Simulation summary

indium zinc oxide (amorphous, 1 In per 2 Zn), In atom (bonded to 5 O at 2.09 to 2.22 Å) (the lower in coupling of 2 such), defect-free, quenched sample 7; r2SCAN meta-GGA (remark: such values missed their lab check, which had only other elements; a learned potential made the glass); ¹¹⁵In quadrupolar coupling constant C_Q: 161 MHz; EFG asymmetry parameter η: 0.27
amorphous SiO2 with a surface Si-CH3 density of 4.1 nm⁻², etch step (*O)2Si(CH3)2 + HF(g) + NH3(g) → (*O)SiF(CH3)2 + *OH + NH3(g) (HF breaking the Si-O back bond, with NH3 as the proton's relay), at the Si that starts bonded to O at 1.64, O at 1.65, C at 1.84 and C at 1.85 Å, whose 1.64 Å bond breaks, 1.45 nm² cell; rev-vdW-DF2//r2SCAN+rVV10 (remark: not checked against measurements; one patch of a glass that a learned potential made; one site of one small amorphous model); coadsorption energy E_coads of both reactant molecules (negative = bound): -1.20 eV; reaction energy from separated reactants to separated products at the most favorable site found: -1.27 eV
alpha-aluminum(III) oxide [R-3c, #167], Mg substitutional on Al next to a Mg substitutional on Al, charge 0, spin 1, about Ci symmetry, nucleus: O with 4 Al at 1.87 to 2.04 Å, 2.51 Å from the atom with the most spin, mean of 2 alike; DD-PBE0 on HSE06 geometries (remark: the sign means little, as η is near 1); ¹⁷O quadrupole coupling constant: -0.93 MHz
short-circuited Mo(110)/wurtzite Al0.67Sc0.33N(0001)/Mo(110) capacitor, 8 cation planes thick, ordered alloy with zigzag chains of the rarer cation, bcc Mo strained to fit the film, abrupt single-domain model, polarized from bottom to top, with one N moved from the film's outermost layer into the electrode at the top interface, one per 83 Å², neutral cell; PBEsol on r2SCAN+rVV10 geometries (remark: not checked against measurements); N transfer energy from the film into the electrode: 1.52 eV
Ga2In≡As• dangling-bond center near the Al2O3/In0.5Ga0.5As(110) interface, 1.1 Å into the In0.5Ga0.5As from interface 2, the lower (110) face of In0.5Ga0.5As against Al2O3, total charge 0, reaction: As-H + H2O → As-OH + H2; r2SCAN meta-GGA (remark: one path at one site in one model; an end point may not be fully relaxed; the path dips below its start; not checked against measurements); energy of the reaction's starting structure, taking the isolated uncharged passivated site plus H2O in vacuum as zero: -0.27 eV
ZnO(0001) (wurtzite, hydroxylated, 5.6 bridging OH/nm²), surface Zn atom (bonded to 4 O; 1.3 Å below the adsorbate-free surface's top heavy atom; one of 2 alike) beside the adsorbed product of the step O-H* + Ti(OiPr)4 → O-Ti(OiPr)3* + iPrOH, coverage 0.92 per nm²; r2SCAN ΔSCF on r2SCAN+rVV10 geometries (remark: its lab check passed, but had no case like this; the slab has an unscreened polarization field; the product may have lower forms); final-state contribution to the Zn 2p3/2 core-level shift relative to the substrate peak: 0.16 eV
m-hafnium(IV) oxide, Sc substitutional on Hf next to a Ta substitutional on Hf, charge +1, spin 1/2, about C1 symmetry, nucleus: O with 3 Hf at 2.04 to 2.18 Å, 2.72 Å from the atom with the most spin; DD-PBE0 on HSE06 geometries; ¹⁷O isotropic hyperfine coupling constant: -9.71 MHz; anisotropic ¹⁷O hyperfine coupling constant b (A∥ = a + 2b): -9.70 MHz; Voronoi atomic spin population ρ: 0.055 electrons
HCHO* dissociation to HCO* and H* on the Mo(110) surface at a Cp precoverage of 2.3 nm⁻², 1.75 nm² cell; rev-vdW-DF2 (remark: this method missed its lab check on clean surfaces' barriers); activation energy from the adsorbed reactant: 0.35 eV; E_a,rev (from separately adsorbed products): 0.74 eV
cubic Y2O3 [Ia-3], N on O's site next to Si on Y's site, in its lowest form at each charge; DD-r2SCAN (remark: its two charges lie on unlike sites or axes; not checked against measurements); transition level (0/-2) above E_v: 5.75 eV; pressure coefficient of the (0/-2) transition level relative to the valence band maximum: 48 meV/GPa; linear pressure coefficient of E_CBM − ε(0/-2): -19 meV/GPa
Si3N4 (amorphous, with F and NH, rearranged), one impact of a neutral 25 eV H atom, incident along the normal, aimed at a point 0.1 Å from the highest Si atom, on a line that passes 0.69 Å from F 0.6 Å above the top and 0.10 Å from Si 0.8 Å below the top, slab at 0 K; r2SCAN molecular dynamics (remark: not checked against measurements; one trajectory, not a mean; a learned potential made the glass); number of substrate bonds left broken: 0.00
gallium zinc oxide (amorphous, 2 Ga per 1 Zn), O atom (neighbours Ga at 1.83 Å (which has 4 O), Zn at 1.89 Å (3 O), Zn at 2.06 Å (4 O); 3.32 Å from the defect) at an O vacancy (charge 0; the missing O was bonded to 2 Ga and 1 Zn; nearest metals Ga at 1.2 Å, Ga at 1.5 Å, Zn at 2.7 Å, Ga at 3.5 Å and Zn at 3.6 Å); LAK with a full core hole on r2SCAN geometries (remark: such values missed their lab check; a learned potential made the glass; includes a lasting rearrangement of the glass); defect-induced shift of the same atom's O K-edge onset: -0.01 eV; shift in the center of gravity of the O K-edge absorption relative to the same atom without the defect: 0.05 eV
amorphous In-Ga oxide (In:Ga = 3:1), O atom (neighbours Ga at 1.88 Å (which has 4 O), In at 2.17 Å (5 O), In at 2.19 Å (6 O), In at 2.29 Å (6 O)), defect-free, quenched sample 5; LAK ΔSCF on r2SCAN geometries (remark: not checked against measurements; a learned potential made the glass); O 1s XPS binding energy shift vs. the mean over O atoms in the defect-free film: 0.59 eV
clean Ta(110) surface, B atom (in B2H4; bonded to 2 H and B, and to 3 Ta of the surface; one of 2 alike) of reacted B2H6 (split into 2 × BH2 (on Ta) and 2 × H (on Ta)), coverage 0.81 per nm²; r2SCAN ΔSCF on r2SCAN+rVV10 geometries (remark: its lab check passed, but had no case like this; other products may be lower); E_B(B 1s) (E_F = 0, calibrated to one experimental line): 187.67 eV
gaseous P(NH2)(OtBu)2, name: aminobis(tert-butoxy)phosphine; ωB97M-V//ωB97X-D3(BJ) (remark: the ion is at best metastable); proportion of O 2p character in the extra electron's orbital at the fragmented anion geometry: 42 %; proportion of P 3p character in the extra electron's orbital at the fragmented anion geometry: 23 %; proportion of P 3s character in the extra electron's orbital at the fragmented anion geometry: 15 %; proportion of N 2p character in the extra electron's orbital at the fragmented anion geometry: 5 %; proportion of C 2p character in the extra electron's orbital at the fragmented anion geometry: 5 %; fraction of the fragmented anion's excess-electron orbital lying outside the occupied free-atom shells: 6 %
hexagonal La2O3 [P-3m1], Pd migration by the interstitial mechanism, path: the lowest for long-range travel within one plane, charge +2; DFT (PBEsol) (remark: not checked against measurements); activation energy for migration: 1.77 eV
intermediate species in Ge–Si bond rupture through attack of OH⁻ on Ge(OH)F2-SiH3 (a molecular model of SiGe) in aqueous medium, 3 further explicit waters, etchant at 1 mol/L, associative path; at this point: adduct; ωB97M-V/SMD//B3LYP-D4; Ge-Si Wiberg bond order (bond to the leaving group): 0.91; central Ge atomic charge (IAO): 1.38 e; intrinsic atomic orbital (IAO) charge of the departing silicon: 0.41 e
bond scission in SiCl3F* yielding SiCl2F* + Cl* on Si-terminated HfSi(210) (axes chosen so that b < c < a); harmonic transition-state theory on rev-vdW-DF2 (remark: this method missed its lab check on barriers; the saddle is mainly another motion than the bond's breaking); 200 °C forward rate constant, log10(k/s⁻¹): 10.6; 300 °C forward rate constant, log10(k/s⁻¹): 10.9; 400 °C forward rate constant, log10(k/s⁻¹): 11.1; log10(k_rev/s⁻¹) at 300 °C, per site at unit coverages: -8.1; log10 of the probability of reaction per surface impingement from the gas at 300 °C: -0.6
baddeleyite (zirconium(IV) oxide), Al substitutional on Zr next to an O vacancy, charge 0, spin 1/2, on the O site with 3 Zr at a mean 2.09 Å, about C1 symmetry, nucleus: Al with 5 O at 1.84 to 2.02 Å, part of the defect, 4.39 Å from the atom with the most spin; PBEsol on HSE06 geometries; aluminum-27 nuclear quadrupole coupling eQV_zz/h: 8.56 MHz; Voronoi atomic spin population ρ: 0.052 electrons
Pd on Zr's site in amorphous ZrB2, mean over sites; r2SCAN meta-GGA (remark: not checked against measurements; a learned potential made the glass; some hops end in hardly any well; sites were chosen for an easy hop of the host's atom); migration energy for exchange with a neighbouring Zr vacancy: 0.73 eV
S substituting for Si near the interface between Si3N4 and Si(001), 3.3 Å into the Si from interface 1; HSE06 hybrid DFT (remark: one site in one model; this method missed its lab check); ε(+2/+1) − E_VBM, Si: 0.94 eV; ε(+1/0) − E_VBM, Si: 1.00 eV
polar orthorhombic (Pca21) ZrO2 with La on 3.12% of the cation sites and V on 3.12% of the cation sites, stress-free, one quasi-random Zr30LaVO64 cell; HSE06 hybrid DFT; average clamped static dielectric constant: 28.1; static dielectric constant for E ∥ a (long axis), clamped cell: 21.9; strain-clamped static dielectric constant ε_bb: 31.4; static dielectric constant along the polar c axis at fixed strain: 31.0
Ta2C (ditantalum carbide) [P-3m1, #164], Fe diffusing by the vacancy mechanism, on Ta's site, paired with a vacancy of Ta; r2SCAN meta-GGA; μ(Fe) at the transition state: 2.62 μ_B; relaxation volume ΔV_rel at the transition state: -7.5 Å^3; shortest Fe-C interatomic distance at the saddle point: 2.11 Å; shortest Fe-Ta interatomic distance at the saddle point: 2.68 Å
product complex of the gas-phase abstraction Pt(MeCp)(CH3)3 + F → Pt(MeCp)(CH2)(CH3)2 + HF, doublet; ωB97X-D3(BJ); entropy relative to the separated reactants at 298 K and 1 bar: -118.6 J/(mol K); q_Hirshfeld (first reactant fragment): 0.25 e; α minus β electron population on the first reactant's atoms: 0.95
4H-carborundum [P63mc, #186], H interstitial next to the O interstitial, net spin 1 μB at charge 0 and 0 μB at charge -1, in a metastable form at charge -1; r2SCAN meta-GGA (remark: one charge is never the lowest (negative U); one charge would lose its carrier to a band; such energies were too low in their lab check); vertical optical transition energy for electron ionization at q = -1: 0.54 eV; vertical transition energy for radiative hole capture, initial charge state -1: 2.07 eV